Relaxed structures from a DFT study of these cases:
- Sn on In's site with added F near the interface of amorphous HfO2 on amorphous In2O3
- Sn on In's site near the interface of amorphous HfO2 on amorphous In2O3

They can include metastable forms and reference structures, such as a clean host or a free molecule. Learned potentials proposed many of the starting structures, and made any amorphous part.

A periodic cell (FHf40In51O158Sn), relaxed in r2SCAN:
251
Lattice="11 0 0 0 11 0 0 0 26.2338" pbc="T T T"
O 10.862 9.492 0.025
O 9.537 7.101 0.214
Hf 7.729 8.118 0.2
Hf 5.779 5.381 0.302
O 5.841 9.422 0.262
O 0.016 4.608 0.525
In 1.887 5.671 0.525
In 9.785 0.245 0.641
O 1.034 0.837 0.568
O 4.041 6.302 0.578
O 7.674 0.959 0.782
O 2.737 3.661 1.018
O 2.714 9.688 1.095
In 4.207 8.267 1.216
In 5.718 0.308 1.422
In 0.752 2.886 1.436
O 3.784 1.268 1.6
O 8.701 9.352 1.615
O 6.703 7.041 1.664
O 9.858 2.007 1.881
In 10.78 8.298 1.908
O 5.903 4.353 1.973
In 7.841 2.842 2.119
O 1.544 7.16 2.067
In 2.136 0.133 2.473
In 4.248 3.128 2.664
O 6.039 1.894 2.818
O 1.152 4.676 3.057
O 4.255 7.668 3.226
In 7.531 8.898 3.238
O 0.259 10.106 3.165
O 5.788 10.09 3.198
O 1.263 1.865 3.264
O 8.233 4.558 3.329
In 6.278 5.818 3.532
O 9.903 7.342 3.622
In 10.199 5.223 3.658
In 2.507 6.404 3.767
In 10.306 1.337 3.921
O 4.199 5.003 3.945
O 8.332 1.805 4.137
In 6.585 0.651 4.513
O 7.053 7.455 4.547
O 2.787 10.595 4.508
O 3.6 2.509 4.605
In 1.608 3.412 4.744
O 10.454 3.342 4.846
In 4.321 9.031 4.79
O 8.133 10.115 4.896
In 0.953 9.608 5.146
O 2.324 8.001 5.279
In 8.228 3.561 5.472
O 6.561 5.023 5.595
O 1.658 5.432 5.615
In 8.937 7.525 5.582
O 6.292 2.334 5.686
O 10.803 0.487 5.798
In 4.784 3.854 5.762
O 9.429 5.516 5.772
O 5.205 10.652 6
In 3.433 0.903 6.129
O 10.46 8.832 6.472
O 1.901 2.43 6.601
O 4.721 7.941 6.615
In 9.061 10.491 6.695
In 0.015 5.173 7.025
In 2.843 6.752 7.04
In 6.13 6.386 7.198
O 7.714 7.94 7.224
O 4.307 5.21 7.326
O 8.242 2.71 7.426
O 4.377 2.348 7.459
O 2.002 10.805 7.493
Sn 0.584 1.314 7.582
In 6.397 1.716 7.703
F 10.631 3.13 7.673
In 5.778 9.416 7.861
O 7.447 10.847 8.036
O 1.718 4.997 8.23
O 10.254 0.053 8.41
O 10.283 6.626 8.433
In 3.039 3.489 8.56
O 1.873 7.65 8.613
In 0.276 8.927 8.605
O 7.332 5.26 8.705
O 4.688 10.902 8.914
In 8.314 7.172 9.143
O 5.971 7.707 9.092
In 8.714 3.519 9.283
O 1.551 1.96 9.369
In 2.709 0.089 9.591
O 6.532 2.421 9.672
O 9.494 8.903 9.741
In 0.872 5.972 9.841
O 10.453 4.355 10.001
In 8.638 10.841 10.02
In 6.024 4.487 10.2
O 4.027 4.11 10.252
O 1.295 9.834 10.377
O 9.31 1.813 10.6
In 5.582 0.811 10.697
O 6.675 10.008 10.81
In 0.324 2.829 11.096
In 5.652 7.993 11.143
O 7.901 7.316 11.232
O 3.622 0.897 11.323
O 7.835 4.281 11.31
O 3.531 7.41 11.273
O 0.412 7.149 11.481
O 1.653 4.746 11.562
O 5.71 5.897 11.749
In 9.654 8.289 11.869
In 1.952 8.582 11.906
In 3.643 5.406 11.997
O 8.975 10.311 12.1
O 6.635 1.238 12.438
In 8.233 2.584 12.4
O 1.063 1.712 12.775
In 7.654 5.851 12.764
In 3.142 2.121 12.91
O 10.197 3.677 12.86
In 0.189 5.511 12.999
In 7.054 10.313 13.138
O 4.391 3.698 13.153
O 5.785 8.676 13.171
O 0.176 9.043 13.328
O 9.473 6.794 13.462
O 3.094 9.074 13.57
In 10.178 10.825 13.698
O 9.222 1.623 14.018
O 7.161 3.51 14.168
O 3.973 6.106 14.191
O 1.472 4.108 14.307
O 3.655 1.021 14.594
Hf 0.135 2.684 14.558
O 6.693 6.041 14.603
Hf 4.509 8.124 14.732
O 8.764 9.377 14.667
Hf 5.362 4.344 14.821
O 0.79 6.536 14.765
In 2.219 10.473 14.793
O 6.861 0.376 15.128
O 0.486 0.587 15.159
Hf 10.442 8.012 15.18
Hf 2.411 5.553 15.547
Hf 7.913 2.248 15.612
O 9.66 3.651 15.65
O 1.173 8.913 15.742
O 6.197 8.473 15.824
O 3.557 3.888 15.946
O 3.84 9.791 16.084
Hf 4.901 0.654 16.198
O 5.872 2.637 16.267
O 9.202 6.553 16.288
O 3.334 7.241 16.352
Hf 7.123 6.856 16.463
Hf 8.031 10.092 16.491
O 9.114 0.841 16.571
O 0.881 2.486 16.603
O 5.667 5.386 16.729
O 10.002 9.376 16.9
Hf 9.381 4.748 17.285
Hf 0.068 0.823 17.412
O 1.716 5.103 17.392
Hf 2.256 8.585 17.384
O 8.016 3.252 17.482
O 6.226 10.755 17.486
O 3.629 1.201 17.631
Hf 2.543 3.166 17.653
O 7.805 8.397 17.777
O 1.475 10.463 17.91
Hf 6.217 4.007 18.013
O 0.644 7.528 18.121
O 7.63 5.635 18.251
O 4.377 3.463 18.569
O 10.587 4.484 18.8
Hf 9.9 8.652 18.812
O 8.462 10.416 18.819
O 10.05 1.603 19.047
O 1.471 1.722 18.968
Hf 6.553 9.712 19.135
O 3.155 9.094 19.201
Hf 2.902 0.201 19.38
Hf 1.189 5.864 19.365
O 5.819 7.875 19.365
O 3.128 6.307 19.572
O 2.109 3.934 19.653
O 9.052 7.209 19.898
O 4.949 10.76 19.922
Hf 0.216 2.966 20.148
O 6.119 4.486 20.09
Hf 7.138 6.424 20.196
O 10.478 9.928 20.254
Hf 8.928 0.622 20.438
Hf 4.068 3.696 20.534
Hf 4.011 7.712 20.494
O 7.189 1.82 20.602
O 0.501 7.445 20.644
O 3.641 1.735 20.802
O 7.178 10.265 21.068
O 0.262 4.931 21.206
O 1.9 10.789 21.218
O 8.411 5.159 21.287
O 9.564 2.512 21.361
O 5.464 6.673 21.48
Hf 5.612 0.801 21.552
Hf 0.836 9.123 21.72
Hf 7.433 3.514 21.833
Hf 9.896 6.547 21.835
O 1.063 2.496 22.017
O 3.17 4.74 21.997
O 7.794 7.619 21.99
O 2.786 8.113 22.036
O 5.355 2.874 22.16
O 9.319 0.145 22.389
O 10.016 8.541 22.634
O 4.238 10.934 22.733
Hf 2.447 1.082 22.83
Hf 8.047 9.577 22.891
Hf 1.305 4.457 23.038
O 6.442 4.812 23.192
O 0.69 6.49 23.196
Hf 10.2 1.82 23.312
Hf 6.444 6.837 23.336
O 6.763 0.351 23.524
O 8.186 2.789 23.516
Hf 4.428 4.413 23.619
O 6.152 8.862 23.626
O 2.98 2.834 23.828
O 1.164 9.067 23.815
O 0.788 0.628 23.851
O 9.272 6.279 23.878
O 4.529 6.463 23.925
Hf 2.616 7.332 23.983
O 10.757 3.676 24.068
O 2.497 5.236 24.539
Hf 5.024 10.321 24.529
Hf 10.487 7.879 24.673
O 8.597 9.017 24.793
O 3.131 0.434 24.858
O 9.305 1.139 25.041
O 3.532 8.898 24.971
Hf 7.399 1.835 25.124
In 9.448 4.83 25.411
O 6.916 6.581 25.35
O 5.026 3.835 25.473
O 5.479 1.102 25.606
O 1.299 7.376 25.609
Hf 1.738 10.131 25.552
In 3.553 2.233 25.883
O 7.822 3.698 26.194

A periodic cell (FHf40In51O158Sn, charge +1, net moment 1 μB), relaxed in r2SCAN:
251
Lattice="11 0 0 0 11 0 0 0 26.2338" pbc="T T T"
Hf 7.724 8.208 0.185
O 5.833 9.566 0.227
Hf 5.518 5.551 0.297
O 9.521 7.232 0.285
O 10.903 4.594 0.473
In 1.762 5.654 0.48
O 3.805 6.501 0.537
In 9.806 0.304 0.603
O 1.09 0.866 0.607
O 7.713 1.007 0.706
O 2.64 3.698 1.051
O 2.693 9.607 1.17
In 4.363 8.362 1.323
In 5.769 0.427 1.386
In 0.701 2.898 1.529
O 8.661 9.554 1.505
O 3.787 1.297 1.61
O 6.452 7.302 1.591
In 10.759 8.489 1.817
O 9.889 1.924 1.976
In 7.967 2.978 1.982
O 5.502 4.733 2.099
O 1.056 6.863 2.277
In 2.145 0.17 2.496
O 6.136 2.137 2.6
In 4.189 3.13 2.686
O 8.2 4.899 2.908
O 0.595 4.379 3.084
In 10.1 5.728 3.149
O 0.34 10.086 3.127
O 5.825 10.27 3.225
O 4.245 7.521 3.306
In 7.738 9.28 3.317
In 6.42 6.127 3.4
O 1.306 1.872 3.47
O 9.527 7.773 3.454
In 2.424 6.449 3.828
O 8.313 2.261 4.037
In 10.245 1.501 4.102
O 3.397 4.507 4.156
In 6.475 1.054 4.493
O 6.917 7.83 4.534
O 2.887 10.509 4.469
O 4.406 2.06 4.593
In 1.46 3.599 4.817
In 4.502 9.037 4.785
O 8.23 10.658 4.832
In 0.978 9.575 5.094
O 6.408 5.162 5.348
O 9.454 5.677 5.287
O 2.367 8.028 5.291
In 8.264 3.863 5.39
In 8.846 7.585 5.546
O 10.443 3.246 5.576
O 1.341 5.63 5.564
O 10.892 0.39 5.766
In 4.848 3.761 5.772
In 3.419 0.85 6.052
O 6.723 2.49 6.105
O 5.358 10.757 6.118
O 10.417 8.773 6.365
O 1.911 2.408 6.521
O 4.684 8.003 6.644
In 9.124 10.475 6.704
In 10.69 5.057 6.945
In 2.658 6.683 6.98
In 5.987 6.409 7.143
O 4.197 5.204 7.201
O 7.647 7.932 7.211
O 4.331 2.361 7.41
Sn 0.606 1.225 7.541
O 8.696 4.215 7.49
O 2.126 10.81 7.468
In 6.142 1.377 7.738
F 9.739 2.02 7.815
In 5.851 9.357 7.881
O 1.535 4.874 8.062
O 7.572 10.797 8.101
O 10.217 6.598 8.396
O 10.442 10.751 8.408
In 2.966 3.489 8.484
O 7.131 5.323 8.606
In 0.263 8.791 8.643
O 1.857 7.522 8.662
O 4.804 10.949 8.898
In 8.263 7.127 9.134
O 5.961 7.682 9.129
O 1.542 1.913 9.299
In 8.741 3.288 9.376
O 6.691 2.356 9.518
In 2.749 0.062 9.562
O 10.547 4.129 9.84
In 0.818 5.844 9.769
O 9.49 8.777 9.809
In 8.711 10.72 10.048
O 4.03 4.047 10.161
In 6.027 4.392 10.162
O 1.399 9.756 10.371
In 5.656 0.776 10.734
O 9.365 1.661 10.68
O 6.69 9.952 10.835
In 0.395 2.734 11.102
O 7.865 4.18 11.232
O 7.887 7.201 11.242
In 5.67 7.903 11.187
O 3.672 0.922 11.256
O 3.564 7.318 11.299
O 0.416 7.042 11.44
O 1.666 4.65 11.507
O 5.729 5.772 11.735
In 9.648 8.167 11.904
In 1.966 8.479 11.903
In 3.651 5.312 11.969
O 8.981 10.202 12.14
In 8.294 2.53 12.431
O 6.673 1.212 12.454
O 1.11 1.631 12.778
O 10.231 3.606 12.819
In 7.663 5.732 12.775
In 3.177 2.053 12.917
In 0.229 5.44 12.991
O 4.426 3.631 13.13
O 5.809 8.617 13.185
In 7.071 10.258 13.157
O 0.191 8.941 13.326
O 9.485 6.673 13.462
O 3.114 8.995 13.569
In 10.205 10.737 13.71
O 9.27 1.556 14.03
O 7.218 3.503 14.142
O 3.993 6.032 14.187
O 1.499 4.048 14.28
O 3.702 0.935 14.57
Hf 0.168 2.616 14.562
O 6.689 6.013 14.598
Hf 4.531 8.051 14.739
O 8.806 9.292 14.701
Hf 5.376 4.302 14.816
O 0.816 6.474 14.755
In 2.251 10.401 14.789
O 6.902 0.323 15.117
O 0.518 0.518 15.152
Hf 10.479 7.949 15.203
Hf 2.432 5.499 15.545
Hf 7.946 2.206 15.609
O 9.695 3.604 15.638
O 6.207 8.426 15.837
O 1.2 8.851 15.753
O 3.579 3.83 15.93
O 3.858 9.736 16.098
Hf 4.927 0.607 16.197
O 5.904 2.594 16.235
O 9.231 6.508 16.29
O 3.358 7.181 16.352
Hf 7.148 6.816 16.462
Hf 8.068 10.05 16.506
O 9.138 0.807 16.57
O 0.914 2.427 16.585
O 5.693 5.339 16.724
O 10.047 9.364 16.932
Hf 9.407 4.704 17.279
Hf 0.096 0.762 17.41
O 1.745 5.054 17.392
Hf 2.304 8.543 17.394
O 8.039 3.212 17.469
O 6.255 10.719 17.476
O 3.656 1.167 17.617
Hf 2.571 3.116 17.652
O 7.828 8.354 17.78
O 1.52 10.418 17.91
Hf 6.246 3.974 18.017
O 0.678 7.488 18.123
O 7.656 5.597 18.254
O 4.401 3.437 18.563
O 10.612 4.455 18.793
Hf 9.945 8.622 18.834
O 8.476 10.379 18.82
O 10.075 1.571 19.026
O 1.493 1.683 18.957
Hf 6.565 9.678 19.132
O 3.175 9.043 19.23
Hf 2.923 0.163 19.381
Hf 1.213 5.835 19.367
O 5.829 7.844 19.394
O 3.159 6.252 19.601
O 2.127 3.898 19.653
O 9.074 7.181 19.907
O 4.964 10.749 19.896
Hf 0.237 2.937 20.13
O 6.131 4.478 20.088
Hf 7.152 6.408 20.205
O 10.508 9.917 20.256
Hf 8.935 0.612 20.417
Hf 4.079 3.698 20.527
Hf 4.029 7.663 20.535
O 7.199 1.817 20.585
O 0.521 7.44 20.646
O 3.665 1.726 20.786
O 7.176 10.259 21.052
O 0.285 4.932 21.194
O 1.933 10.765 21.219
O 9.584 2.497 21.329
O 8.421 5.153 21.313
Hf 5.614 0.799 21.523
O 5.489 6.64 21.528
Hf 0.863 9.109 21.735
Hf 7.441 3.504 21.827
Hf 9.906 6.548 21.836
O 1.089 2.485 21.997
O 3.197 4.742 22.011
O 7.804 7.617 21.984
O 2.802 8.061 22.08
O 5.366 2.87 22.159
O 9.322 0.138 22.365
O 10.027 8.543 22.633
O 4.251 10.944 22.721
Hf 2.47 1.082 22.823
Hf 8.043 9.573 22.864
Hf 1.32 4.463 23.02
O 6.465 4.781 23.236
O 0.649 6.48 23.237
Hf 10.236 1.797 23.272
Hf 6.506 6.812 23.38
O 6.779 0.344 23.504
O 8.234 2.809 23.496
Hf 4.45 4.397 23.628
O 6.161 8.846 23.638
O 0.816 0.605 23.825
O 2.981 2.839 23.834
O 1.179 9.042 23.833
O 9.2 6.31 23.895
O 10.771 3.664 24.017
O 4.575 6.431 24.017
Hf 2.64 7.332 24.042
O 2.473 5.246 24.543
Hf 5.043 10.349 24.523
Hf 10.476 7.899 24.675
O 8.593 9.034 24.767
O 3.145 0.443 24.873
O 9.349 1.151 24.998
O 3.544 8.929 24.957
Hf 7.413 1.815 25.072
In 9.394 4.749 25.284
O 6.889 6.598 25.421
O 4.92 3.914 25.55
O 5.467 1.186 25.555
Hf 1.796 10.112 25.566
O 1.272 7.413 25.666
In 3.49 2.26 25.902
O 7.821 3.656 26.142
O 10.876 9.566 26.186

A periodic cell (FHf40In51O158Sn, charge +1, net moment 1 μB), relaxed in r2SCAN:
251
Lattice="11 0 0 0 11 0 0 0 26.2338" pbc="T T T"
O 10.893 9.494 0.02
Hf 7.732 8.142 0.195
Hf 5.646 5.443 0.325
O 9.539 7.144 0.254
O 5.85 9.456 0.257
O 0.001 4.591 0.426
In 1.84 5.695 0.519
O 3.946 6.411 0.524
In 9.842 0.245 0.613
O 1.07 0.826 0.588
O 7.737 0.883 0.728
O 2.722 3.677 1.004
O 2.798 9.654 1.129
In 5.737 0.333 1.371
In 0.765 2.918 1.426
In 4.329 8.267 1.367
O 3.784 1.259 1.586
O 6.567 7.163 1.64
O 8.706 9.349 1.643
O 9.909 1.996 1.89
In 10.746 8.314 1.888
In 7.932 2.861 2.037
O 5.602 4.593 2.119
O 1.525 7.213 2.072
In 2.134 0.142 2.456
O 6.11 2.007 2.615
In 4.197 3.06 2.675
O 0.993 4.731 2.943
O 0.213 10.17 3.12
O 8.21 4.67 3.196
O 5.691 10.143 3.207
O 1.358 1.936 3.304
In 7.561 9.16 3.314
O 4.321 7.426 3.362
In 6.404 5.988 3.469
In 10.143 5.33 3.647
O 10.001 7.444 3.737
In 2.384 6.396 3.768
In 10.296 1.416 3.924
O 8.262 1.929 4.071
O 3.487 4.486 4.169
In 6.373 0.881 4.5
O 7.128 7.606 4.523
O 2.747 10.497 4.472
O 4.348 1.979 4.588
In 1.547 3.57 4.687
O 10.394 3.414 4.812
In 4.314 8.976 4.816
O 8.01 10.387 4.938
In 0.867 9.542 5.048
O 2.3 7.994 5.264
In 8.208 3.638 5.37
O 6.386 5.032 5.417
O 1.35 5.564 5.591
In 8.931 7.569 5.645
O 10.817 0.515 5.753
In 4.757 3.708 5.791
O 9.25 5.517 5.786
In 3.38 0.801 6.071
O 6.522 2.381 6.052
O 5.206 10.609 6.09
O 1.923 2.408 6.386
O 10.39 8.914 6.473
O 4.664 7.875 6.635
In 9.043 10.654 6.682
In 10.862 5.154 7.043
In 2.733 6.718 7.011
In 6.056 6.306 7.175
O 7.604 7.875 7.228
O 8.408 2.56 7.311
O 4.224 5.152 7.275
Sn 0.64 1.334 7.513
O 4.265 2.3 7.464
O 2.026 10.814 7.515
F 10.586 3.074 7.588
In 6.135 1.423 7.853
In 5.798 9.311 7.865
O 7.47 10.77 8.1
O 1.648 4.989 8.171
O 10.288 0.108 8.389
O 10.189 6.602 8.41
In 3.033 3.554 8.566
O 7.292 5.17 8.639
O 1.781 7.64 8.584
In 0.284 9.032 8.603
O 4.769 10.925 8.934
In 8.265 7.149 9.138
O 5.935 7.629 9.127
O 1.57 2.007 9.292
In 8.629 3.447 9.31
In 2.744 0.161 9.591
O 6.553 2.395 9.648
O 9.498 8.895 9.719
In 0.81 5.976 9.799
O 10.418 4.302 9.893
In 8.636 10.815 10.034
O 4.026 4.141 10.245
In 6.013 4.496 10.214
O 1.353 9.869 10.365
O 9.293 1.794 10.599
In 5.601 0.8 10.819
O 6.663 9.984 10.852
In 0.312 2.841 11.069
O 7.906 7.288 11.218
In 5.641 7.983 11.175
O 3.623 0.988 11.314
O 7.823 4.264 11.295
O 3.522 7.398 11.263
O 1.625 4.734 11.504
O 0.413 7.142 11.459
O 5.709 5.89 11.768
In 9.657 8.269 11.856
In 1.954 8.583 11.9
In 3.625 5.406 12.006
O 8.998 10.291 12.091
In 8.258 2.592 12.426
O 6.695 1.214 12.494
O 1.032 1.693 12.74
O 10.198 3.683 12.832
In 7.653 5.84 12.777
In 3.093 2.159 12.956
In 0.199 5.509 12.989
O 4.407 3.694 13.135
O 5.807 8.658 13.189
In 7.108 10.272 13.192
O 0.193 9.025 13.31
O 9.475 6.786 13.448
O 3.116 9.067 13.557
In 10.23 10.83 13.66
O 9.251 1.616 14.021
O 7.186 3.522 14.165
O 3.966 6.098 14.179
O 1.51 4.076 14.255
O 3.666 1.013 14.586
Hf 0.141 2.678 14.56
O 6.683 6.046 14.604
Hf 4.521 8.114 14.742
O 8.785 9.39 14.655
Hf 5.371 4.338 14.821
O 0.783 6.503 14.765
In 2.243 10.454 14.799
O 6.884 0.371 15.141
O 0.513 0.582 15.143
Hf 10.45 8.008 15.176
Hf 2.418 5.541 15.544
Hf 7.93 2.241 15.615
O 9.68 3.656 15.638
O 1.189 8.889 15.732
O 6.214 8.472 15.826
O 3.567 3.878 15.93
O 3.86 9.778 16.08
Hf 4.918 0.648 16.197
O 5.888 2.632 16.255
O 9.207 6.55 16.277
O 3.344 7.224 16.348
Hf 7.131 6.851 16.471
Hf 8.052 10.091 16.501
O 9.137 0.84 16.57
O 0.898 2.485 16.587
O 5.678 5.375 16.728
O 10.014 9.354 16.892
Hf 9.395 4.748 17.282
Hf 0.091 0.82 17.407
O 1.732 5.093 17.388
Hf 2.266 8.568 17.389
O 8.036 3.247 17.472
O 6.241 10.75 17.487
O 3.646 1.195 17.623
Hf 2.561 3.157 17.653
O 7.816 8.388 17.78
O 1.495 10.452 17.893
Hf 6.236 4.002 18.014
O 0.656 7.516 18.122
O 7.646 5.627 18.251
O 4.393 3.462 18.56
O 10.603 4.478 18.792
Hf 9.914 8.641 18.815
O 8.477 10.406 18.809
O 10.069 1.593 19.038
O 1.486 1.713 18.952
Hf 6.565 9.697 19.133
O 3.164 9.076 19.202
Hf 2.917 0.186 19.374
Hf 1.204 5.856 19.369
O 5.829 7.859 19.367
O 2.124 3.923 19.649
O 3.145 6.291 19.576
O 9.066 7.2 19.899
O 4.958 10.745 19.911
Hf 0.23 2.959 20.139
O 6.131 4.482 20.089
Hf 7.148 6.417 20.206
O 10.493 9.921 20.25
Hf 8.94 0.616 20.427
Hf 4.084 3.694 20.529
Hf 4.027 7.696 20.503
O 7.202 1.814 20.594
O 0.513 7.44 20.648
O 3.665 1.726 20.785
O 7.187 10.256 21.06
O 0.28 4.93 21.195
O 1.925 10.777 21.21
O 9.576 2.506 21.347
O 8.424 5.151 21.293
Hf 5.619 0.797 21.531
O 5.484 6.668 21.499
Hf 0.851 9.119 21.724
Hf 7.449 3.503 21.833
Hf 9.904 6.544 21.834
O 1.087 2.487 22
O 3.193 4.737 21.997
O 7.807 7.61 21.988
O 2.793 8.09 22.041
O 5.37 2.867 22.155
O 9.329 0.138 22.375
O 10.023 8.537 22.637
O 4.262 10.937 22.731
Hf 2.466 1.072 22.825
Hf 8.059 9.568 22.88
Hf 1.319 4.457 23.026
O 6.462 4.792 23.206
O 0.666 6.476 23.215
Hf 10.235 1.803 23.285
Hf 6.485 6.814 23.361
O 6.796 0.335 23.526
O 8.211 2.798 23.522
Hf 4.446 4.402 23.62
O 6.176 8.844 23.64
O 0.81 0.613 23.825
O 2.995 2.827 23.824
O 1.172 9.054 23.815
O 9.23 6.29 23.89
O 4.561 6.444 23.948
O 10.759 3.67 24.019
Hf 2.639 7.321 23.989
O 2.5 5.236 24.527
Hf 5.039 10.311 24.524
Hf 10.492 7.878 24.674
O 8.609 9.027 24.797
O 3.139 0.421 24.868
O 3.548 8.906 24.923
O 9.365 1.146 25.023
Hf 7.433 1.778 25.093
In 9.414 4.771 25.339
O 6.904 6.568 25.401
O 4.992 3.868 25.51
O 5.488 1.125 25.582
O 1.31 7.405 25.609
Hf 1.801 10.07 25.568
In 3.541 2.235 25.873
O 7.82 3.649 26.213

A periodic cell (FHf40In51O158Sn, charge +1, net moment 1 μB), relaxed in r2SCAN:
251
Lattice="11 0 0 0 11 0 0 0 26.2338" pbc="T T T"
Hf 7.709 8.205 0.178
O 5.832 9.529 0.218
Hf 5.532 5.521 0.305
O 9.506 7.213 0.268
O 10.897 4.611 0.514
In 1.766 5.671 0.491
In 9.815 0.305 0.588
O 1.091 0.83 0.599
O 3.825 6.477 0.558
O 7.722 0.988 0.7
O 2.668 3.684 1.014
O 2.708 9.573 1.18
In 5.778 0.382 1.378
In 4.382 8.331 1.371
In 0.742 2.898 1.51
O 8.648 9.526 1.521
O 3.791 1.258 1.593
O 6.48 7.279 1.63
In 10.704 8.492 1.828
O 9.918 1.951 1.943
In 7.966 2.925 1.988
O 5.541 4.677 2.093
O 1.054 6.932 2.256
In 2.157 0.13 2.492
O 6.131 2.084 2.597
In 4.21 3.07 2.678
O 0.823 4.5 3.037
O 8.238 4.812 2.974
O 0.265 10.138 3.141
In 10.146 5.673 3.152
O 5.795 10.185 3.195
O 4.219 7.429 3.324
In 7.696 9.161 3.317
O 1.336 1.853 3.391
In 6.414 6.046 3.432
O 9.537 7.734 3.489
In 2.371 6.327 3.804
In 10.271 1.381 4.039
O 8.304 2.112 4.013
O 3.464 4.431 4.162
In 6.463 0.953 4.483
O 2.821 10.439 4.491
O 4.407 1.952 4.591
O 6.923 7.724 4.568
In 1.517 3.505 4.761
In 4.415 8.92 4.814
O 8.169 10.53 4.844
In 0.911 9.494 5.072
O 10.494 3.12 5.35
In 8.288 3.764 5.339
O 9.558 5.61 5.262
O 2.293 7.942 5.259
O 6.402 5.074 5.374
O 1.393 5.487 5.616
In 8.848 7.467 5.585
O 10.881 0.335 5.792
In 4.854 3.667 5.772
In 3.43 0.759 6.064
O 6.708 2.367 6.089
O 5.274 10.581 6.103
O 1.968 2.329 6.473
O 10.396 8.724 6.457
O 4.625 7.845 6.669
In 9.089 10.413 6.684
In 10.693 4.777 6.922
In 2.644 6.615 6.964
O 4.17 5.096 7.244
In 5.991 6.285 7.214
O 7.621 7.828 7.229
O 8.718 4.129 7.324
O 4.322 2.288 7.428
Sn 0.675 1.22 7.531
O 2.084 10.724 7.574
In 6.159 1.4 7.813
In 5.783 9.334 7.844
F 10.459 2.645 8.098
O 1.487 4.815 8.149
O 7.548 10.784 8.076
O 10.333 10.949 8.403
In 3.019 3.509 8.503
O 10.082 6.306 8.5
O 1.706 7.525 8.56
In 0.378 9.059 8.663
O 7.018 5.339 8.828
O 4.824 10.961 8.944
In 8.162 7.154 9.197
O 5.922 7.777 9.17
In 8.601 3.584 9.293
O 1.632 1.941 9.352
In 2.812 0.152 9.645
O 6.639 2.399 9.583
O 9.534 8.794 9.703
In 0.881 5.938 9.792
In 8.708 10.804 10.011
O 10.309 4.499 10.093
O 3.952 4.056 10.257
In 5.93 4.416 10.319
O 1.426 9.837 10.401
O 9.333 1.847 10.568
In 5.684 0.814 10.804
O 6.75 10.017 10.873
In 0.329 2.822 11.018
In 5.62 7.983 11.212
O 7.781 4.263 11.325
O 7.862 7.323 11.285
O 3.498 7.364 11.257
O 3.716 0.909 11.373
O 1.622 4.697 11.5
O 0.433 7.121 11.454
O 5.67 5.886 11.816
In 9.668 8.241 11.853
In 3.597 5.384 12.033
In 1.959 8.547 11.953
O 9.083 10.298 12.052
In 8.311 2.599 12.412
O 6.736 1.246 12.503
O 1.054 1.683 12.729
O 10.225 3.657 12.809
In 7.628 5.837 12.804
In 3.12 2.128 12.942
In 0.19 5.497 12.972
O 4.418 3.677 13.14
O 5.801 8.701 13.195
In 7.156 10.283 13.163
O 0.202 9 13.321
O 9.473 6.764 13.448
O 3.128 9.037 13.593
In 10.272 10.834 13.643
O 9.27 1.61 14.02
O 7.21 3.568 14.178
O 1.517 4.085 14.249
O 3.953 6.091 14.187
Hf 0.167 2.672 14.549
O 3.671 1.008 14.598
O 6.633 6.094 14.616
O 8.793 9.41 14.623
Hf 5.369 4.346 14.829
O 0.777 6.497 14.76
Hf 4.555 8.103 14.76
In 2.265 10.442 14.823
O 6.893 0.38 15.133
O 0.534 0.577 15.144
Hf 10.453 8.007 15.167
Hf 2.412 5.548 15.548
Hf 7.94 2.242 15.599
O 9.705 3.654 15.628
O 1.192 8.879 15.743
O 6.251 8.497 15.836
O 3.568 3.886 15.935
O 3.88 9.772 16.1
Hf 4.929 0.657 16.198
O 5.894 2.636 16.249
O 9.194 6.543 16.269
O 3.357 7.222 16.362
Hf 7.136 6.854 16.492
Hf 8.05 10.089 16.486
O 9.146 0.836 16.563
O 0.913 2.489 16.58
O 5.688 5.371 16.743
O 9.998 9.324 16.873
Hf 9.406 4.744 17.272
Hf 0.099 0.833 17.401
O 1.734 5.1 17.396
Hf 2.273 8.566 17.399
O 8.046 3.248 17.458
O 6.253 10.764 17.486
O 3.651 1.202 17.623
Hf 2.57 3.163 17.655
O 7.811 8.387 17.801
O 1.496 10.456 17.887
Hf 6.25 3.998 18.023
O 0.658 7.522 18.137
O 7.658 5.624 18.263
O 4.399 3.47 18.564
O 10.605 4.486 18.793
Hf 9.908 8.65 18.812
O 8.483 10.412 18.798
O 1.487 1.72 18.949
O 10.07 1.604 19.026
Hf 6.564 9.704 19.126
O 3.151 9.077 19.222
Hf 2.916 0.192 19.374
Hf 1.204 5.865 19.378
O 5.82 7.868 19.384
O 3.148 6.292 19.598
O 2.124 3.93 19.654
O 9.074 7.208 19.906
O 4.952 10.754 19.903
Hf 0.23 2.968 20.133
O 6.129 4.498 20.095
Hf 7.146 6.433 20.211
O 10.494 9.927 20.247
Hf 8.936 0.629 20.411
Hf 4.077 3.713 20.529
Hf 4.023 7.701 20.527
O 7.194 1.83 20.578
O 0.525 7.447 20.668
O 3.661 1.743 20.778
O 7.184 10.271 21.041
O 0.276 4.944 21.201
O 1.92 10.788 21.209
O 9.575 2.517 21.33
O 8.42 5.167 21.301
Hf 5.611 0.811 21.523
O 5.479 6.67 21.522
Hf 0.851 9.13 21.732
Hf 7.44 3.518 21.82
Hf 9.901 6.56 21.838
O 1.082 2.504 21.998
O 3.188 4.753 22.011
O 7.801 7.625 21.984
O 2.796 8.088 22.074
O 5.363 2.88 22.156
O 9.32 0.152 22.358
O 10.02 8.554 22.635
O 4.245 10.954 22.717
Hf 2.458 1.088 22.822
Hf 8.043 9.586 22.861
Hf 1.312 4.47 23.028
O 6.458 4.797 23.219
O 0.641 6.484 23.245
Hf 10.228 1.814 23.269
Hf 6.494 6.822 23.377
O 6.775 0.352 23.491
O 8.221 2.818 23.494
Hf 4.445 4.405 23.623
O 6.157 8.856 23.625
O 0.802 0.618 23.812
O 2.985 2.84 23.83
O 1.17 9.052 23.831
O 9.194 6.312 23.893
O 10.768 3.674 24.039
O 4.565 6.439 24.004
Hf 2.633 7.337 24.026
O 2.471 5.25 24.546
Hf 5.032 10.341 24.514
Hf 10.472 7.902 24.673
O 8.584 9.039 24.766
O 3.132 0.431 24.869
O 3.542 8.925 24.945
O 9.341 1.154 24.988
Hf 7.411 1.819 25.068
In 9.394 4.77 25.31
O 6.87 6.598 25.423
O 4.944 3.901 25.532
O 5.471 1.164 25.557
Hf 1.798 10.089 25.58
O 1.279 7.424 25.657
In 3.509 2.244 25.888
O 7.821 3.655 26.153
O 10.866 9.553 26.19
